DFT results

* Ba4CrF10 (space group I4, tetragonal): r2SCAN+U (remark: the magnetic order is undecided) maximum local magnetic moment 3.00 μ_B, saturation magnetization 0.15 T, min(E_non-FM) − EFM 0.0 meV per magnetic atom